Computed values

## orthorhombic TbTiTaN₄ (Pnma)
r2SCAN results
remark: 4f moments left out
magnetic moment: 0.0 μB/atom

## wurtzite MgTe (P63mc)
r2SCAN+rVV10 results
magnetic moment: 0.0 μB/atom

## monoclinic Ag₂MnCO₂F₆ (C2/m)
r2SCAN results
remark: the magnetic order is undecided
magnetic moment: 0.2 μB/atom

## hexagonal AuCAs (P6₃mc)
r2SCAN+rVV10 results
magnetic moment: 0.0 μB/atom